First-principles data

hydroxylated monoclinic HfO2(-111), with 2.3 terminal OH and 2.3 bridging OH per nm², reaction O-H* + AlMe2Cl → O-AlMeCl* + CH4 (first ligand exchange), 1.31 nm² cell
functional: r2SCAN+rVV10
Al–O interatomic distance for the new bond in the product structure: 1.82 Å

the aqueous cleavage of the Si-N bond of Si(NH2)3-NHSiH3 (a cluster model of silicon nitride) by F⁻ with NH4⁺, 3 further explicit waters, etchant at 1 mol/L, its parts already together, associative path
functional: r2SCAN-D4/SMD//B3LYP-D4
remark: this method missed its lab check
G_rel of the reactant complex (RC) at 25 °C, with the infinitely separated reactants set to zero: 18.4 kJ/mol
free energy of the Si–F bond-forming transition state TS1 relative to the isolated reactants at 25 °C: 47.7 kJ/mol
free-energy difference at 25 °C (first intermediate, an adduct, minus separated reactants): 27.6 kJ/mol
Gibbs free energy of the second transition state (H transfer) relative to the separated reactants at 25 °C: 34.6 kJ/mol
ΔG(IM2) relative to isolated reactants (adduct, T = 25 °C): 21.3 kJ/mol
ΔG_PC relative to isolated reactants (T = 25 °C): -47.0 kJ/mol

t-ZrO₂ (110) slab in vacuum (P42/nmc, 6 cation layers), indexed on a 3.6 × 3.6 × 5.2 Å cell, with 1 NH3 taken up on each face per 26 Å² cell
functional: HSE06 on r2SCAN+rVV10 geometries
remark: not checked against measurements
E_rel of the parent crystal (reference: bulk monoclinic P21/c): 95.3 meV per cation

surface decomposition of Ir(CH₂CHCHCH₂)* to Ir* + CH₂CHCHCH₂* over Ir(211)
functional: harmonic transition-state theory on optB88-vdW//rev-vdW-DF2
remark: the same calculation in rev-vdW-DF2 missed its lab check on barriers; the barrier may be too low, as DFT didn't follow the whole path; the saddle is mainly another motion than the bond's breaking
log10 k_fwd (s⁻¹) at 200 °C: 2.9
log10 k_fwd (s⁻¹) at 300 °C: 4.5
log10 k_fwd (s⁻¹) at 400 °C: 5.7
lg(k_rev/s⁻¹) at 300 °C, site-normalised, unit coverages: 4.1